First-principles data

When Fe3Ni5Zn2 in P4/mmm (under biaxial strain of +1.5% in the (001) plane, other dimensions fixed) is calculated with PET-OMat-S (machine-learned potential), the strain energy is 5.186 meV/atom and the mean biaxial stress (tension positive) is 4.641 GPa.
When Mg3Au in P63/mmc ((0001) biaxial strain, ε = -1.6%) is calculated with SevenNet-l3i5 (machine-learned potential), the strain energy is 4.004 meV/atom and the mean biaxial stress (tension positive) is -2.028 GPa.
We ran PBEsol on YNbO4 in I-4m2 (+2.4% biaxial strain in the (100) plane) and found that its strain energy is 14.08 meV/atom and its mean biaxial stress (tension positive) is 6.404 GPa.
When Cu2GaAlO4 in P-3m1 (+3.6% biaxial strain in the (10-10) plane) is calculated with MACE-MPA-0 (machine-learned potential), the strain energy is 28.70 meV/atom and the mean biaxial stress (tension positive) is 11.01 GPa.
When KMoS2 in P-1 (-2% axial strain in the [100] direction) is calculated with PBE, the strain energy is 3.295 meV/atom and the longitudinal stress in uniaxial tension (+) or compression (−) is -2.678 GPa.
When wurtzite ZnS in P63mc (-2.4% biaxial strain in the (0001) plane, other dimensions held) is calculated with revPBE, the strain energy is 12.63 meV/atom and the mean biaxial stress (tension positive) is -4.242 GPa.
We ran PBEsol on Pb2ZrTiO6 in P4mm (-0.75% axial strain in the [100] direction) and found that its strain energy is 0.376 meV/atom and its longitudinal stress in uniaxial tension (+) or compression (−) is -1.177 GPa.
When β-NiAl (under biaxial strain of +1.5% in the (001) plane, other dimensions fixed) is calculated with MACE-MPA-0 (machine-learned potential), the strain energy is 5.823 meV/atom and the mean biaxial stress (tension positive) is 4.975 GPa.
We ran PBE on hexagonal-diamond Ge ((0001) biaxial strain, ε = -0.75%) and found that its strain energy is 1.236 meV/atom and its mean biaxial stress (tension positive) is -1.156 GPa.
We ran rigid-ion Morse (force field) on tetragonal rutile SnO2 (+1% axial strain in the [001] direction) and found that its strain energy is 1.297 meV/atom and its longitudinal stress in uniaxial tension (+) or compression (−) is 3.450 GPa.
When TaTi2C3 in Immm (sheared by +6.75% between the [001] and [100] axes) is calculated with MACE-MPA-0 (machine-learned potential), the strain energy is 38.44 meV/atom and the shear stress σs is 17.57 GPa.
When Co2Pt3Si10 in I4/mmm ((001) biaxial strain, ε = -2.4%) is calculated with SevenNet-l3i5 (machine-learned potential), the strain energy is 6.067 meV/atom and the mean biaxial stress (tension positive) is -2.779 GPa.